Computed values

Nb in Im-3m, La on Nb's site at the coherent twin boundary on (112), after sliding sideways from the ideal structure; r2SCAN; Bader charge of La (on the site nearest the fault plane): 0.22 e; distance from La to its nearest atom (on the site nearest the fault plane): 2.857 Å; Bader charge of La (far from the fault): 0.15 e; distance from La to its nearest atom (far from the fault): 2.948 Å; relaxation volume (far from the fault): 8.5 Å³
the gas-phase ion-pair formation e⁻ + NEtMe → C2H5⁻ + NMe⁺ (rearranged) + e⁻, parent molecule: ethylmethylaminyl radical; ωB97M-V//ωB97X-D3(BJ) (remark: not checked against measurements); thermochemical threshold energy at 0 K: 10.91 eV